r²SCAN+U gives NaMn(CO3)2 in P-1 a distance to the next valence band of its spin of 0.47 eV.

HSE06 predicts that In4AlS6 in Cc, monoclinic has a theoretical band gap of 0.00 eV.

r²SCAN gives Ti2Ni2Rh in P4/mbm a mean interband ε2 from 800 to 2500 nm of 43.

r²SCAN predicts that CaPt2 in P63/mmc, hexagonal has a volume of 18.7 Å³/atom.

r²SCAN gives Y3NiAl5 in P-62m, hexagonal a permittivity at 633 nm (ε1) of -0.44 and a permittivity at 633 nm (ε2) of 24.

r²SCAN gives LiZn4As3 in R-3m a volume of 19.0 Å³/atom.

r²SCAN gives Ba5Zn4In in P4/mmm, tetragonal a shear modulus of 15.8 GPa, a Young's modulus of 38.7 GPa, a Poisson ratio of 0.22, a density of 5.07 g/cm³, a hydrostatic bulk modulus of 23.3 GPa and a universal anisotropy index of 0.25.

r²SCAN gives Pu2P3N7 in P21212, orthorhombic an energy of formation of -1.12 eV/atom.

r²SCAN predicts that Ce2ReC2 in Pnma, orthorhombic has a net moment of 0.00 μB/atom.

r²SCAN gives SrAlOsO6 in P312, trigonal an electron density of states mass of 14 m_e, an effective density of conduction states at 300 K of 1.3e+21 per cm³, a distance to the next conduction band of its spin of 0.07 eV, a hole mass of 3.4 m_e, a hole density of states mass of 3.0 m_e and an effective density of valence states at 300 K of 1.3e+20 per cm³.

r²SCAN predicts that Ba2SrCa3 in Cmmm, orthorhombic has an electrons per atom (filled shells, Ba 5p) of 6.0 and a band centre from the Fermi level (filled shells, Ba 5p) of -14.54 eV.

HSE06 gives C9H17B10NO in P-1 a theoretical band gap of 4.62 eV.